Simulation summary

| formula | space group | case | method | remark | result |
|---|---|---|---|---|---|
| bare TiN(100) | - | reaction RuO4 → RuO3* + O* at a full inhibitor layer of N,N-dimethylaniline (bound by PhNMe2 → C8H10N* + ½ H2; 2.2 per nm²), less one molecule per cell,, 1.78 nm² cell, gas at 10 Pa | transition-state theory on r2SCAN+rVV10 | not checked against measurements; from a constrained structure, not a true saddle; its electronic state is in doubt; other bonds change too; with estimated vibrations | log10(k_−1/s⁻¹) for the reverse step at 250 °C 6.0 |
| molybdenite (MoS2) | P63/mmc | missing Mo atom (v_Mo), net spin moment: 1 μB for charge -1, 0 μB for charge -2 | HSE06 | the spin is unsure; a lower electronic state was found; an unsure charge correction; such values missed their lab check | E_rel (q = -1, from the q = -2 geometry) 0.12 eV; Huang–Rhys factor for lattice relaxation after the charge-state change -2 → -1, evaluated in charge state -1 6.3; effective phonon energy ħΩ in charge state -1, along the -1/-2 configuration coordinate 18 meV; E_rel (q = -2, from the q = -1 geometry) 0.15 eV; Huang–Rhys factor for lattice relaxation after the charge-state change -1 → -2, evaluated in charge state -2 6.9; effective phonon energy ħΩ in charge state -2, along the -1/-2 configuration coordinate 21 meV |
| α-quartz SiO2 | P3221 | P on Si's site next to interstitial H, charge -1, spin 1/2, about C1 symmetry, nucleus: O with 1 Si at 1.59 Å and 1 P at 1.73 Å, 1.73 Å from the atom with the most spin | r2SCAN on HSE06 geometries | this charge is never the stable one; in a test radical the isotropic part was over 25% off the all-electron value | ¹⁷O isotropic hyperfine coupling constant -39.7 MHz; uniaxial hyperfine constant b of the oxygen-17 nucleus (A∥ = a + 2b) -15.0 MHz |
| Br–H bond scission in adsorbed HBr on Mo(110) with a Br precoverage of 3.6 × 10^14 cm⁻² | - | A = 1.12 nm² | rev-vdW-DF2 | not checked against measurements | reaction energy for separately adsorbed reactants and products -2.32 eV |